DFT results

1. Sr3SbAs (P2_1/c): r²SCAN+rVV10 occupation n_5s per Sb atom 1.8, Sb 5s-band center vs. VBM (occupied states) -8.23 eV, occupation n_5p per Sb atom 4.9, Sb 5p-band center vs. VBM (occupied states) -1.35 eV, occupation n_4s per As atom 1.8, As 4s-band center vs. VBM (occupied states) -9.19 eV
2. La2Pd6Sb3 (P-62m): DFT-r2SCAN occupation n_5s per Sb atom 1.5, occupied Sb 5s band center relative to the Fermi level -10.35 eV, occupation n_5p per Sb atom 3.4, occupied Sb 5p band center relative to the Fermi level -3.77 eV